DFT results

Within HSE06 on r2SCAN geometries, a Ga atom (bonded to 4 O; 3.71 Å from the defect) at interstitial H (charge -1; as H on metal; nearest metals In at 1.7 Å, Ga at 2.7 Å, Zn at 3.0 Å, Zn at 3.3 Å and Ga at 3.5 Å) in amorphous InGaZnO4 of low density (5.24 g/cm³) (remark: such values missed their lab check; a learned potential made the glass; usually not the lowest form at this charge) is found to have a C_Q(⁷¹Ga) of -13.3 MHz.